DFT results

DFT (PBEsol) run on Ag₂GeS₄Sr in Pmn2₁, +3% equibiaxial strain in (100) finished: hole mass (harmonic mean over directions) = 1.257 m_e, energy relative to the unstrained cell = 3.546 meV/atom, mean in-plane stress, positive in tension = 0.843 GPa
LAK run on ferroelectric LiO₃Ta, +2.25% shear deformation between [0001] and [112̄0] (remark: doubtful) finished: hole mass (harmonic mean over directions) = 2.164 m_e
PBEsol+D3(BJ) run on AlKSe₂ in I4/mcm, +1.2% equibiaxial strain in (001) finished: hole mass (harmonic mean over directions) = 0.747 m_e, energy relative to the unstrained cell = 1.082 meV/atom, mean in-plane stress, positive in tension = 0.795 GPa
r2SCAN meta-GGA run on Al₃As₃In₄P₄ in R3m finished: hole mass (harmonic mean over directions) = 0.277 m_e
r2SCAN meta-GGA run on HgZn3S4 in P3m1, +2% biaxial strain in the (0001) plane, other dimensions held finished: hole mass (harmonic mean over directions) = 0.469 m_e, energy relative to the unstrained cell = 8.059 meV/atom, mean in-plane stress, positive in tension = 2.939 GPa
TASK run on AuGa2PSe2 in I-4m2 finished: hole mass (harmonic mean over directions) = 0.205 m_e, median energy of the optical transitions = 4.896 eV
DFT (PBEsol) run on ordered In₀.₆Sc₀.₄N in C2/m, uniaxial strain ε = +2% along [001] finished: hole mass (harmonic mean over directions) = 0.447 m_e, energy relative to the unstrained cell = 4.679 meV/atom, uniaxial stress, positive in tension = 6.443 GPa
rev-vdW-DF2 run on CdF₆Pb in R3̄ (remark: doubtful) finished: hole mass (harmonic mean over directions) = 7.508 m_e